Simulation summary

## Ag2In2STeSe2 (space group C2)
PBEsol results
incompressibility: 52 GPa

## Sc2KCsTe4 (space group C2/m)
PET-OMat-S (machine-learned potential) results
incompressibility: 29 GPa